DFT results

* tetragonal MnFe3In4 in P4/mmm: MACE-MPA-0 (machine-learned potential) cell volume per atom 16.8 Å^3/atom
* YScAu2Ge2 in P3m1: PET-MAD-S 1.6 (machine-learned potential) formation energy from the elements -0.85 eV/atom
* triclinic C12H10Cl2ZnN2O4 in P-1, [100] axis strained uniaxially by -3%: DFT (LDA) calculated E_gap 1.91 eV
* CuMnO2 in P-1: DFT (PBEsol) electron effective mass 0.83 m₀
* rhodochrosite (MnCO3) in R-3c, [0001] axis strained uniaxially by +1%: MACE-MPA-0 (machine-learned potential) E_strained − E_unstrained 0.342 meV atom⁻¹, uniaxial stress σ (positive in tension) 0.991 GPa
* tetragonal VRuCoGa in P4mm: hybrid DFT (HSE06) cell volume per atom 13.0 Å^3/atom
* rhombohedral InGaTi5Sb7 in R3m: DFT (LDA) (remark: doubtful: it includes the strain energy of another functional's geometry) formation energy from the elements -0.01 eV/atom
* tetragonal Co4PtPd2Ni3 in P4mm: DFT (r2SCAN) magnetization M 1.09 Bohr magnetons per atom
* tetragonal ordered Ta0.2Nb0.8 in I4/m: DFT (LDA) calculated E_gap 0.00 eV
* hexagonal PtCo7 in P-6m2: EAM (force field) cell volume per atom 11.4 Å^3/atom
* rhombohedral Zn3In2Se6 in R3, [11-20] axis strained uniaxially by +1.5%: hybrid DFT (HSE06) electron effective mass 0.15 m₀
* Cr3NbHf2N6 in P3m1, at 7.5 GPa: SevenNet-0 (machine-learned potential) cell volume per atom 9.9 Å^3/atom